Simulation summary

Calculations on SmCo4B in No. 191 with r²SCAN yield a unscreened plasma energy of free electrons of 3.14 eV, a least unscreened plasma energy over polarisations of 2.69 eV, a lowest plasmon of 15.27 eV, a plasmonic quality −ε1/ε2 at 633 nm of 0.20, a sunlight absorbed by an opaque piece of 39 % and a daylight through a 10 nm film of 21 %.
Calculations on Au5InSb in P4/mmm with r²SCAN yield a unscreened plasma energy of free electrons of 6.58 eV, a least unscreened plasma energy over polarisations of 6.44 eV, a plasmonic quality −ε1/ε2 at 633 nm of 1.5, a sunlight absorbed by an opaque piece of 20 %, a daylight through a 10 nm film of 29 % and a width of hyperbolic range of 0.00 eV.
With r²SCAN, we obtain for Zr4RhPd in No. 65 a unscreened plasma energy of free electrons of 4.28 eV, a least unscreened plasma energy over polarisations of 4.17 eV, a lowest plasmon of 13.04 eV, a plasmonic quality −ε1/ε2 at 633 nm of 0.22, a sunlight absorbed by an opaque piece of 38 % and a daylight through a 10 nm film of 18 %.
With r²SCAN, we obtain for Mg2AgGa5 in I4/mmm a unscreened plasma energy of free electrons of 8.55 eV, a least unscreened plasma energy over polarisations of 8.32 eV, a lowest plasmon of 13.13 eV, a plasmonic quality −ε1/ε2 at 633 nm of 1.8, a sunlight absorbed by an opaque piece of 13 % and a daylight through a 10 nm film of 14 %.
Calculations on Zr2Ir in No. 140 with r²SCAN yield a unscreened plasma energy of free electrons of 3.39 eV, a lowest plasmon of 15.55 eV, a sunlight absorbed by an opaque piece of 41 %, a daylight through a 10 nm film of 20 %, a width of hyperbolic range of 0.00 eV and a mean interband ε2 from 800 to 2500 nm of 49.
Calculations on Pd2AuGa in No. 123 with r²SCAN yield a unscreened plasma energy of free electrons of 6.57 eV, a least unscreened plasma energy over polarisations of 6.23 eV, a plasmonic quality −ε1/ε2 at 633 nm of 0.60, a sunlight absorbed by an opaque piece of 32 %, a daylight through a 10 nm film of 34 % and a width of hyperbolic range of 0.00 eV.
With r²SCAN, we obtain for SrCuGa3 in I4mm a unscreened plasma energy of free electrons of 6.20 eV, a least unscreened plasma energy over polarisations of 5.66 eV, a lowest plasmon of 12.87 eV, a plasmonic quality −ε1/ε2 at 633 nm of 0.84, a sunlight absorbed by an opaque piece of 35 % and a daylight through a 10 nm film of 32 %.
Calculations on TiNi3Al2 in No. 123 with r²SCAN yield a unscreened plasma energy of free electrons of 5.40 eV, a least unscreened plasma energy over polarisations of 4.44 eV, a lowest plasmon of 17.42 eV, a sunlight absorbed by an opaque piece of 41 %, a daylight through a 10 nm film of 34 % and a width of hyperbolic range of 0.00 eV.
Calculations on Ba2Sr in I4/mmm with r²SCAN yield a unscreened plasma energy of free electrons of 1.98 eV, a least unscreened plasma energy over polarisations of 1.78 eV, a lowest plasmon of 3.49 eV, a width of clear window above plasmon of 0.00 eV, a plasmonic quality −ε1/ε2 at 633 nm of 0.74 and a sunlight absorbed by an opaque piece of 45 %.
Calculations on Y6Bi2TeSe3 in No. 12 with r²SCAN+rVV10 yield a unscreened plasma energy of free electrons of 3.21 eV, a least unscreened plasma energy over polarisations of 2.76 eV, a lowest plasmon of 15.57 eV, a sunlight absorbed by an opaque piece of 56 %, a daylight through a 10 nm film of 53 % and a width of hyperbolic range of 0.30 eV.
With r²SCAN, we obtain for T2-V5SiB2 a unscreened plasma energy of free electrons of 3.04 eV, a least unscreened plasma energy over polarisations of 2.93 eV, a lowest plasmon of 22.36 eV, a sunlight absorbed by an opaque piece of 44 %, a daylight through a 10 nm film of 22 % and a width of hyperbolic range of 0.00 eV.
Calculations on SrY2Ge2 in No. 127 with r²SCAN yield a unscreened plasma energy of free electrons of 1.77 eV, a least unscreened plasma energy over polarisations of 1.71 eV, a lowest plasmon of 13.60 eV, a sunlight absorbed by an opaque piece of 54 %, a daylight through a 10 nm film of 29 % and a width of hyperbolic range of 0.00 eV.
Calculations on Ti3Se2 in No. 139 with r²SCAN+rVV10 yield a unscreened plasma energy of free electrons of 2.95 eV, a least unscreened plasma energy over polarisations of 0.73 eV, a lowest plasmon of 8.20 eV, a sunlight absorbed by an opaque piece of 57 %, a daylight through a 10 nm film of 36 % and a width of hyperbolic range of 0.19 eV.
With r²SCAN, we obtain for MgNiPd4Ga2 in No. 123 a unscreened plasma energy of free electrons of 3.62 eV, a least unscreened plasma energy over polarisations of 3.44 eV, a lowest plasmon of 15.20 eV, a plasmonic quality −ε1/ε2 at 633 nm of 0.69, a sunlight absorbed by an opaque piece of 35 % and a daylight through a 10 nm film of 27 %.
Calculations on CuAu2ZnAl in No. 11 with r²SCAN yield a unscreened plasma energy of free electrons of 6.21 eV, a least unscreened plasma energy over polarisations of 5.12 eV, a plasmonic quality −ε1/ε2 at 633 nm of 0.74, a sunlight absorbed by an opaque piece of 28 %, a daylight through a 10 nm film of 22 % and a width of hyperbolic range of 0.00 eV.
Calculations on Hf2Se3 in No. 15 with r²SCAN yield a unscreened plasma energy of free electrons of 4.31 eV, a least unscreened plasma energy over polarisations of 2.64 eV, a lowest plasmon of 19.92 eV, a plasmonic quality −ε1/ε2 at 633 nm of 0.30, a sunlight absorbed by an opaque piece of 51 % and a daylight through a 10 nm film of 66 %.
With r²SCAN, we obtain for Ti8PtCu3 in No. 123 a unscreened plasma energy of free electrons of 2.80 eV, a least unscreened plasma energy over polarisations of 1.91 eV, a lowest plasmon of 14.82 eV, a plasmonic quality −ε1/ε2 at 633 nm of 0.04, a sunlight absorbed by an opaque piece of 39 % and a daylight through a 10 nm film of 16 %.
With r²SCAN, we obtain for Ti2Ru3Ga in P4/mmm a unscreened plasma energy of free electrons of 4.74 eV, a least unscreened plasma energy over polarisations of 4.61 eV, a lowest plasmon of 14.75 eV, a sunlight absorbed by an opaque piece of 46 %, a daylight through a 10 nm film of 13 % and a width of hyperbolic range of 0.00 eV.
With r²SCAN, we obtain for La2Au3Sn in No. 25 a unscreened plasma energy of free electrons of 3.44 eV, a least unscreened plasma energy over polarisations of 2.62 eV, a lowest plasmon of 11.27 eV, a plasmonic quality −ε1/ε2 at 633 nm of 0.04, a sunlight absorbed by an opaque piece of 44 % and a daylight through a 10 nm film of 33 %.
Calculations on La3Ga4Ge in No. 140 with r²SCAN yield a unscreened plasma energy of free electrons of 2.81 eV, a least unscreened plasma energy over polarisations of 2.55 eV, a lowest plasmon of 12.99 eV, a sunlight absorbed by an opaque piece of 44 %, a daylight through a 10 nm film of 27 % and a width of hyperbolic range of 0.00 eV.
Calculations on MgPtSn2 in No. 63 with r²SCAN yield a unscreened plasma energy of free electrons of 4.63 eV, a least unscreened plasma energy over polarisations of 4.38 eV, a lowest plasmon of 14.52 eV, a plasmonic quality −ε1/ε2 at 633 nm of 0.15, a sunlight absorbed by an opaque piece of 37 % and a daylight through a 10 nm film of 18 %.
With r²SCAN, we obtain for tetragonal ZrH2 a unscreened plasma energy of free electrons of 3.73 eV, a lowest plasmon of 10.88 eV, a plasmonic quality −ε1/ε2 at 633 nm of 0.03, a sunlight absorbed by an opaque piece of 45 %, a daylight through a 10 nm film of 28 % and a width of hyperbolic range of 0.00 eV.
Calculations on Sc4HfZn5 in No. 123 with r²SCAN yield a unscreened plasma energy of free electrons of 3.59 eV, a least unscreened plasma energy over polarisations of 2.61 eV, a lowest plasmon of 13.76 eV, a sunlight absorbed by an opaque piece of 48 %, a daylight through a 10 nm film of 25 % and a width of hyperbolic range of 0.00 eV.
With r²SCAN, we obtain for AgAu2Bi in P4/mmm a unscreened plasma energy of free electrons of 6.34 eV, a least unscreened plasma energy over polarisations of 5.84 eV, a lowest plasmon of 9.90 eV, a plasmonic quality −ε1/ε2 at 633 nm of 0.45, a sunlight absorbed by an opaque piece of 31 % and a daylight through a 10 nm film of 21 %.
Calculations on Sc2Cu4Zn5 in No. 69 with r²SCAN yield a unscreened plasma energy of free electrons of 3.37 eV, a least unscreened plasma energy over polarisations of 3.11 eV, a lowest plasmon of 12.37 eV, a plasmonic quality −ε1/ε2 at 633 nm of 0.55, a sunlight absorbed by an opaque piece of 36 % and a daylight through a 10 nm film of 28 %.
With r²SCAN, we obtain for TiNiIrGa in No. 119 a unscreened plasma energy of free electrons of 1.96 eV, a least unscreened plasma energy over polarisations of 1.60 eV, a lowest plasmon of 17.14 eV, a sunlight absorbed by an opaque piece of 44 %, a daylight through a 10 nm film of 15 % and a width of hyperbolic range of 0.00 eV.
Calculations on Ag2Au8Al in No. 12 with r²SCAN yield a unscreened plasma energy of free electrons of 7.22 eV, a least unscreened plasma energy over polarisations of 6.54 eV, a plasmonic quality −ε1/ε2 at 633 nm of 3.1, a sunlight absorbed by an opaque piece of 20 %, a daylight through a 10 nm film of 52 % and a width of hyperbolic range of 0.00 eV.
Calculations on Mg2Pd6H in No. 225 with r²SCAN yield a unscreened plasma energy of free electrons of 5.35 eV, a plasmonic quality −ε1/ε2 at 633 nm of 0.05, a sunlight absorbed by an opaque piece of 38 %, a daylight through a 10 nm film of 26 % and a mean interband ε2 from 800 to 2500 nm of 25.
With r²SCAN, we obtain for La2Cu4Zn5 in No. 69 a unscreened plasma energy of free electrons of 4.04 eV, a least unscreened plasma energy over polarisations of 3.55 eV, a lowest plasmon of 12.30 eV, a plasmonic quality −ε1/ε2 at 633 nm of 0.30, a sunlight absorbed by an opaque piece of 37 % and a daylight through a 10 nm film of 27 %.
Calculations on La5Si2B8 in No. 127 with r²SCAN yield a unscreened plasma energy of free electrons of 2.46 eV, a least unscreened plasma energy over polarisations of 0.99 eV, a lowest plasmon of 14.53 eV, a sunlight absorbed by an opaque piece of 52 %, a daylight through a 10 nm film of 30 % and a width of hyperbolic range of 0.00 eV.
Calculations on Mg8Zn2In in No. 12 with r²SCAN yield a unscreened plasma energy of free electrons of 5.65 eV, a least unscreened plasma energy over polarisations of 5.39 eV, a lowest plasmon of 11.25 eV, a plasmonic quality −ε1/ε2 at 633 nm of 1.5, a sunlight absorbed by an opaque piece of 17 % and a daylight through a 10 nm film of 18 %.
With r²SCAN, we obtain for Pt2MnGa in No. 123 a unscreened plasma energy of free electrons of 4.92 eV, a least unscreened plasma energy over polarisations of 3.45 eV, a lowest plasmon of 13.61 eV, a sunlight absorbed by an opaque piece of 42 %, a daylight through a 10 nm film of 28 % and a width of hyperbolic range of 0.00 eV.